Q: What does scalar-relativistic CCSD(T) give for an isolated Ne⁰–Mn⁰ atom pair (lowest state found, referenced to the free atoms) (remark: not checked against measurements)?
A: The E$_{int}$ at R = 0.4 Å is 1022.6 eV, the E$_{int}$ at R = 0.45 Å is 716.3 eV, the E$_{int}$ at R = 0.5 Å is 512.0 eV, the E$_{int}$ at R = 0.6 Å is 280.3 eV, the E$_{int}$ at R = 0.7 Å is 168.6 eV and the E$_{int}$ at R = 0.8 Å is 109.2 eV.

Task: estimate the scalar-relativistic ωB97M-V result for an isolated Fe⁰–Tc⁰ atom pair (lowest state found, referenced to the free atoms) (remark: not checked against measurements).
Answer: E$_{int}$ at R = 2 Å -0.279 eV